Simulation summary

crystal	symmetry	system	experiment	functional	remark	result
InAgAuPd	I-4m2, no. 119	-2.4% biaxial strain in the (100) plane	-	SevenNet-0 (machine-learned potential)	-	average volume per atom 18 A^3/atom
KHI<sub>2</sub>	I4/mcm, no. 140	-1.5% biaxial strain in the (001) plane	-	DFT-r2SCAN	without LO-TO splitting	highest Γ-point phonon frequency 777 1/cm
Ga<sub>2</sub>InP<sub>3</sub>	P3m1, no. 156	+1.6% biaxial strain in the (0001) plane	-	DD-PBE0	-	calculated band gap 1.4 eV
CuLaSb	P-6m2, no. 187	-	-	DFT-r2SCAN	-	in-plane ρλ product 18.50 10⁻¹⁶ Ω m²; c-axis resistivity–mean free path product 18.52 10⁻¹⁶ Ω m²
Ga<sub>2</sub>MoVSc<sub>2</sub>	P-4m2, no. 115	-	-	DFT-PBEsol	doubtful: the cell is unstable against strain in DFT	C<sub>11</sub> 121.8 GPa; C<sub>12</sub> 153.7 GPa; C<sub>13</sub> 74.88 GPa; C<sub>33</sub> 208.4 GPa; C<sub>44</sub> 64.92 GPa
TaNbRu	Fmmm	-	-	SevenNet-l3i5 (machine-learned potential)	-	polycrystalline shear modulus in the Voigt-Reuss-Hill approximation 15.96 GPa; polycrystalline Young's modulus (Hill) 46.48 GPa; ν (Hill average) 0.456; longitudinal sound velocity v<sub>l</sub> (polycrystalline) 4.121 km/s; transverse sound velocity v<sub>t</sub> of the polycrystalline aggregate 1.167 km/s; Debye temperature Θ<sub>D</sub> from the average sound velocity 152.0 K
MnGaSn	I4mm	+1.5% biaxial strain in the (001) plane	-	DFT-PBEsol	-	density of electronic states g(E) within roughly 0.4 eV on either side of the Fermi level 0.662 states/eV per atom; maximum phonon frequency at Γ (simulation cell) 208.7 1/cm; maximum site-projected spin moment 2.676 μ_B; strain energy per atom 2.910 meV atom⁻¹; mean biaxial stress (tension positive) 1.821 GPa
In2O3	Pbcn	-1.5% biaxial strain in the (010) plane	unstrained In2O3 (cubic, Ia-3): band gap = 2.8 eV (direct)	PBE0-1/3	-	calculated band gap 4.2 eV
Sc2TiO5	Cmc21	-	-	DFT-HSE06	-	calculated smallest direct gap 4.994 eV
Zn<sub>4</sub>Se<sub>3</sub>Te	Pmm2, no. 25	+3.6% shear strain between [100] and [001]	-	GLLB-SC	-	calculated smallest direct gap 1.706 eV
Ir2CoCuAl4	C222	-	-	DFT-r2SCAN	-	ΔE<sub>f</sub> -0.7 eV/atom
Ba2PdSe	R-3m	-	-	MACE-MPA-0 (machine-learned potential)	-	ΔE<sub>f</sub> -1.2 eV/atom